First-principles data

r²SCAN run on (0 1 0)-oriented BaTa2O6 surface in C2/m, 7.8 Å thick film finished: surface energy per unit area = 0.81 J/m2